Simulation summary

PBEsol predicts that Si: the Si(001) surface with 1 B and 4 Cl added, structure fd2f1b has a total energy change from the initial state of 0.18 eV.